DFT results

AM05 run on YGa2Cu3O6 (C2/m) (remark: doubtful: it includes the strain energy of another functional's geometry) finished: enthalpy of mixing ΔH_mix from the R-3m end members YCuO2 and GaCuO2 = 54.89 meV atom⁻¹